Simulation summary

Crystal, Symmetry, System, Method, Remark, Result
hexagonal Co3Zn, P-6m2, "(11-20)-oriented surface, 6.3-Å-thick slab", HSE12s, "doubtful: the cells may be in different spin or electronic states, so their differences needn't come from the stated change", average DOS within approximately ±0.2 eV of the Fermi level 0.186 states/eV per atom; spin polarisation of the electronic states near the Fermi level 54.87 %; maximum local spin moment 2.340 Bohr magnetons
orthorhombic MoTi, Pmmn, "(010)-oriented surface, 14.1-Å-thick slab", PBEsol, -, average DOS within approximately ±0.2 eV of the Fermi level 1.175 states/eV per atom
monoclinic IO5Sr2, C2, "(001)-oriented surface, 5.6-Å-thick slab", PBEsol, -, average DOS within approximately ±0.2 eV of the Fermi level 0.510 states/eV per atom
monoclinic Ag4AuPd, C2/m, "(010)-oriented surface, 4.1-Å-thick slab", LDA, doubtful, average DOS within approximately ±0.2 eV of the Fermi level 0.292 states/eV per atom
trigonal Cu2Mg3Rh, P-3m1, "(10-10)-oriented surface, 3.8-Å-thick slab", BEEF-vdW, -, average DOS within approximately ±0.2 eV of the Fermi level 0.526 states/eV per atom
tetragonal Ag3Hf, P4/nmm, "(100)-oriented surface, 9.6-Å-thick slab", r2SCAN, -, average DOS within approximately ±0.2 eV of the Fermi level 0.415 states/eV per atom
tetragonal AgGaZn2, P4/mmm, "(110)-oriented surface, 4.8-Å-thick slab", HISS, -, average DOS within approximately ±0.2 eV of the Fermi level 0.218 states/eV per atom
tetragonal Al4Cu2Ir2Ru, I-4m2, "(100)-oriented surface, 8.1-Å-thick slab", optB88-vdW, -, average DOS within approximately ±0.2 eV of the Fermi level 0.580 states/eV per atom
tetragonal Au2In, I4/mcm, "(101)-oriented surface, 11.4-Å-thick slab", HSE12s, -, average DOS within approximately ±0.2 eV of the Fermi level 0.342 states/eV per atom
monoclinic Hf5N5Ti, C2/m, "(100)-oriented surface, 14.1-Å-thick slab", HSEsol, -, average DOS within approximately ±0.2 eV of the Fermi level 0.314 states/eV per atom
monoclinic SnTe4Zr, P2/m, "two-dimensional (2D) nanosheet, number of layers: 2", r2SCAN+D3(BJ), "doubtful: the cells may differ in a second way, such as a distortion that only some of them made, so their differences needn't come from the stated change", average DOS within approximately ±0.2 eV of the Fermi level 0.259 states/eV per atom
Hf4VN4, I4/m, "(100) surface, 13.8 Å film", BEEF-vdW, -, average DOS within approximately ±0.2 eV of the Fermi level 0.467 states/eV per atom
NdAgSn, P63mc, -, MS1, -, average DOS within approximately ±0.2 eV of the Fermi level 1.899 states/eV per atom; spin polarisation of the electronic states near the Fermi level 79.60 %; maximum local spin moment 2.931 Bohr magnetons
tetragonal CCo4Ga2Mn2, I4/mmm, "(101)-oriented surface, 16.8-Å-thick slab", HSE06, "doubtful: the cells may be in different spin or electronic states, so their differences needn't come from the stated change", average DOS within approximately ±0.2 eV of the Fermi level 0.157 states/eV per atom; spin polarisation of the electronic states near the Fermi level 79.95 %
orthorhombic AlMg2Pt3, Cmmm, "(010)-oriented surface, 6.2-Å-thick slab", r2SCAN, doubtful, average DOS within approximately ±0.2 eV of the Fermi level 0.321 states/eV per atom
monoclinic Nb6Ti2Zr, C2/m, "(010)-oriented surface, 6.9-Å-thick slab", PBEsol, -, average DOS within approximately ±0.2 eV of the Fermi level 1.378 states/eV per atom